First-principles data

Formula  Case  Functional  Remark  Result
gas-phase insertion Mo((CH3)3CN)2Cl2 + SiCl2 → Mo((CH3)3CN)2(SiCl3)Cl  -  ωB97X-D3(BJ)  -  ΔS_rxn at 298 K and 1 bar -183.2 J/(mol K); zero-point vibrational energy contribution to the heat of reaction 6.5 kJ mol⁻¹
clean Al(111)  surface Al atom (bonded to 9 Al, and to O of the adsorbate; level with the adsorbate-free surface's top heavy atom) beside reacted W(CO)6 (split into C6O5W (on Al) and O (on Al)), surface coverage 0.91 nm⁻²  r2SCAN ΔSCF on r2SCAN+rVV10 geometries  its lab check passed, but had no case like this; other products may be lower  Al 2p3/2 BE (vs. EF, one-point calibration to experiment) 73.08 eV; XPS chemical shift of Al 2p3/2 from the substrate component 0.43 eV; initial-state contribution to the substrate-referenced aluminum 2p3/2 binding-energy shift 0.31 eV; core-hole screening contribution to the Al 2p3/2 BE shift relative to the substrate signal 0.12 eV
protonolysis reaction SiHI2NH2(g) + NH3(g) → SiI2(NH2)2(g) + H2(g)  -  ωB97X-D3(BJ)  -  bond length r(Si–H) (reactant 1, reacting bond) 1.47 angstrom; BO_Mayer(Si–H) of the reacting bond in reactant 1 0.95; q(Si) (Hirshfeld, reactant 1) 0.30 e; H–N bond length (reacting bond, second reactant) 1.01 angstrom; Mayer bond order of the reacting H-N bond in the second reactant 1.00
O vacancy capturing one H in amorphous In-W-O (In:W = 5:1)  averaged over sites  HISS + transition-state theory with r2SCAN prefactors  a learned potential made the glass; not checked against measurements; in r2SCAN it would probably ionise first at some sites  log10 rate constant (s⁻¹) at 100 °C for transfer of H from metal to oxygen forming OH, lowest-barrier path, charge state +1 -4.0; log10 rate constant (s⁻¹) at 250 °C for transfer of H from metal to oxygen forming OH, lowest-barrier path, charge state +1 0.9; log10 rate constant (s⁻¹) at 400 °C for transfer of H from metal to oxygen forming OH, lowest-barrier path, charge state +1 3.6
In-Ga-O in the amorphous phase (In:Ga at. ratio 1:5)  O atom (bonded to 1 In and 2 Ga; 3.20 Å from the defect) (the lower in coupling of 2 such) at an O vacancy (charge 0; the missing O was bonded to 3 Ga; nearest metals Ga at 1.4 Å, Ga at 1.6 Å, Ga at 2.8 Å, Ga at 3.2 Å and Ga at 3.4 Å)  HSE06 on r2SCAN geometries  such values missed their lab check; a learned potential made the glass  ¹⁷O quadrupolar coupling constant C_Q 4.49 MHz
amorphous InGaZnO4 with a low mass density of 5.53 g cm⁻³  O atom (neighbours Ga at 1.90 Å (which has 4 O), Ga at 1.95 Å (4 O), Zn at 2.09 Å (4 O), In at 2.31 Å (4 O); 2.86 Å from the defect) at an O vacancy (charge +2; the missing O was bonded to 1 In and 2 Ga; nearest metals In at 2.1 Å, Ga at 2.6 Å, Ga at 2.6 Å, In at 3.3 Å and Zn at 3.4 Å), broadening of 1 eV, energy axis shifted so the ZnO peak matches experiment  r2SCAN with a full core hole  not checked against measurements; a learned potential made the glass  maximum cross-section σ_max of the 1st of 3 O K-edge absorption peaks 1.61 Mb; O K-edge XAS peak cross-section (peak 2 of 3) 0.82 Mb; peak absorption cross section σ_peak at the oxygen K edge (3rd peak out of 3) 0.57 Mb
Mo(211) slab, initially bare, with N surface coverage of 1.0 atoms per square nanometre  reaction 1/2 N2(g) → N(surface), periodic surface cell, 0.97 nm² in area  rev-vdW-DF2//r2SCAN+rVV10  r2SCAN+rVV10 missed its lab check; r2SCAN+rVV10's magnetism here may be an artefact  ΔEr averaged over coverage from 0 to this value -1.46 eV
adsorbed NF3 on clean GaN(10-10)  associative (non-dissociative) adsorption at 1.01 nm⁻²  RPBE-D3//r2SCAN+rVV10  not checked against measurements; at best metastable, as a reacted form is lower in r2SCAN+rVV10  adsorption energy, negative when adsorption is favourable -0.15 eV